Task: estimate the optB88-vdW//rev-vdW-DF2 result for Cl loss from Si<sub>2</sub>Cl<sub>6</sub>* to give SiCl<sub>2</sub>SiCl<sub>3</sub>* and Cl* on the Si-terminated (112) facet of tetragonal-phase MoSi<sub>2</sub> already carrying 4.8 Br adatoms per nm² (in-plane cell area 1.24 nm²) (remark: the same calculation in rev-vdW-DF2 missed its lab check on clean surfaces' barriers; the surface itself rearranges; the layer rearranges into a higher form than its reference, and a lower one may exist; the saddle is mainly another motion than the bond's breaking; the clean surface's value is doubtful).
Answer: energy of the transition state less that on the clean surface, both relative to the gas 1.47 eV

Q: What does HSE06 give for the H–Li complex (H<sub>i</sub>–Li<sub>Mg</sub>) in cubic MgO in No. 225 (charge -1, spin 1/2, about C3v symmetry, nucleus: Mg with 6 O at 1.98 to 2.12 Å, 3.62 Å from the atom with the most spin, mean of 3 alike) (remark: this charge is never the stable one)?
A: The quadrupole coupling eQVzz/h of ²⁵Mg is -6.89 MHz, the field-gradient asymmetry η is 0.00, the net spin on the atom (in its Voronoi cell) is 0.005 electrons, the net s spin on the atom (in its PAW sphere) is 0.001 electrons, the net p spin on the atom (in its PAW sphere) is 0.001 electrons and the net d spin on the atom (in its PAW sphere) is 0.001 electrons.

Task: estimate the PBEsol result for an isolated Ta adatom on Rh(111) under 3% biaxial compressive strain.
Answer: distance to the nearest Rh atom (at the easiest hop's saddle) 2.28 Å, height above the clean surface's outermost atom (at the easiest hop's saddle) 1.81 Å, Bader charge (at the easiest hop's saddle) 1.04 e and magnitude of its Hirshfeld spin moment (at the easiest hop's saddle) 0.00 μB

Task: estimate the r2SCAN-D4//ωB97X-D3(BJ) result for gaseous TaCl4(Me-amd) (name: tetrachloro(N,N'-dimethylacetamidinato)tantalum) (remark: not checked against measurements).
Answer: vertical ionization energy 8.46 eV, adiabatic ionization energy 7.99 eV, vertical electron affinity 1.54 eV, adiabatic electron affinity 1.76 eV and anion vertical detachment energy 1.95 eV

Q: What does HSE06-D3(BJ)//r2SCAN+rVV10 give for the reaction O-Fe(C5H5)* + HCOOH → O-Fe(O2CH)* + CpH (co-reactant's ligand exchange; following O-H* + FeCp2 → O-Fe(C5H5)* + CpH; the grafted Fe is bonded to one O and one OH of the surface) on hydroxylated α-cristobalite SiO<sub>2</sub>(101) with 4.9 single silanols per nm² (A = 1.63 nm² per surface cell) (remark: r2SCAN+rVV10 missed its lab check on barriers)?
A: The activation barrier (from the adsorbed state) is 0.50 eV, the transition-state energy (relative to the separated reactants) is -0.36 eV, the reverse barrier (from the adsorbed products) is 0.39 eV and the overall barrier (largest rise from any state to a later one, desorption included) is 0.54 eV.

Task: estimate the HSE06 on r2SCAN geometries result for an O atom (bonded to 2 In and 2 Zn; to 3 In and 1 Zn without the defect; 3.22 Å from the defect) at interstitial H (charge -1; as a hydroxyl; nearest metals Zn at 2.3 Å, Zn at 2.4 Å, Zn at 2.5 Å, In at 2.9 Å and Zn at 2.9 Å) in amorphous 5:1:6 indium-gallium-zinc oxide (remark: such values missed their lab check; a learned potential made the glass; it may ionize in a larger cell; metals trap two of the electrons, and in HSE06 such forms are almost never as stable as charge +1; includes a lasting rearrangement of the glass).
Answer: quadrupole coupling C_Q of ¹⁷O -2.64 MHz

Task: estimate the transition-state theory on r2SCAN+rVV10 result for the etch step (*Ge)SiH2Cl + HCl(g) → *GeH + SiH2Cl2(g) (HCl breaking the last Si-Ge back bond) on hydrogen-terminated germanium (111) with one Ge-H bond per top-layer atom (simulation cell of 1.25 nm²) (remark: this method missed its lab check on barriers).
Answer: log10 of the rate of crossing the barrier in s⁻¹ (from the gas at 1 Torr, per free site, 25 °C) -17.5, log10 of the rate of crossing the barrier in s⁻¹ (from the gas at 1 Torr, per free site, 250 °C) -8.9, log10 of the rate of crossing the barrier in s⁻¹ (from the gas at 1 Torr, per free site, 600 °C) -4.3, log10 of the rate constant of crossing the barrier in s⁻¹ (from the adsorbed state, 25 °C) -11.5 and log10 of the rate constant of crossing the barrier in s⁻¹ (from the adsorbed state, 250 °C) -1.7

Task: estimate the HSE06 result for a Cu interstitial (Cu<sub>i</sub>) in triclinic Ge<sub>4</sub>SeS<sub>3</sub> in No. 2 (chemically ordered alloy, elemental reservoirs (Δμ<sub>i</sub> = 0 for all species)) (remark: a lower state may be missing; not checked against measurements).
Answer: formation energy with Fermi level in mid gap 0.62 eV, most stable charge with Fermi level in mid gap 1 e, formation energy with Fermi level at valence band top (charge +1) -0.19 eV and formation energy with Fermi level at valence band top (charge -1) 2.17 eV

Task: estimate the r2SCAN result for the H–Si complex (H<sub>i</sub>–Si<sub>N</sub>) in β-Si<sub>3</sub>N<sub>4</sub> in No. 176 (N site, CN = 3 (Si), d<sub>avg</sub> = 1.74 Å, M = 1 μB (q = -1), 0 μB (q = -2), metastable at q = -1) (remark: one charge is never the lowest (negative U); the pair isn't bound at some charges; such energies were too low in their lab check).
Answer: vertical emission energy if radiative (electron capture at charge -1) 0.79 eV, vertical photoionization energy (electron release from charge -2) 3.20 eV, vertical emission energy if radiative (hole capture at charge -2) 1.79 eV and vertical photoionization energy (hole release from charge -1) 4.19 eV

Task: estimate the HSE06 result for the Sn–Mg complex (Sn<sub>Ga</sub>–Mg<sub>Ga</sub>) in β-Ga<sub>2</sub>O<sub>3</sub> in No. 12 (charge +1, spin 1/2, on the Ga site with 6 O at a mean 2.00 Å and the Ga site with 6 O at a mean 2.00 Å, about C1 symmetry, nucleus: O with 3 Ga at 1.84 to 1.96 Å, 3.03 Å from the atom with the most spin).
Answer: net p spin on the atom (in its PAW sphere) 0.020 electrons

Q: What does LDA give for wurtzite GaN co-doped with Ca (25% of cation sites) and Nb (12.5% of cation sites) (fully relaxed Ga<sub>30</sub>Ca<sub>12</sub>Nb<sub>6</sub>N<sub>48</sub> supercell, one special quasi-random structure) (remark: not checked against measurements)?
A: The static permittivity perpendicular to c (at fixed strain) is 12.93 and the static permittivity along c (at fixed strain) is 15.10.

Q: What does RPBE at r2SCAN's lattice give for the F–B complex (F<sub>i</sub>–B<sub>C</sub>) in 4H-SiC (4H polytype, charge +2, Cs symmetry, local vibrational mode: the highest of 2, mainly a stretch of F-B)?
A: The harmonic wavenumber is 1034 cm-1.